Calculated properties

PbTe (Cmcm, orthorhombic) / r²SCAN+rVV10 / single-crystal elastic constant C11 73.5 GPa / single-crystal elastic constant C12 2.9 GPa / single-crystal elastic constant C13 47.2 GPa / single-crystal elastic constant C22 47.3 GPa / single-crystal elastic constant C23 7.0 GPa / single-crystal elastic constant C33 75.4 GPa
Ba2YInTe5 (Cmc2_1, orthorhombic) / r²SCAN+rVV10 shifted to the HSE06 gap / long-wavelength index of refraction 2.75 / ion-clamped dielectric constant 7.56 / index of refraction at 589 nm 3.12 / Δn (long-wavelength limit) 0.132 / double refraction for 589 nm light 0.302 / direct optical absorption onset E_onset at 1 μm⁻¹ 1.53 eV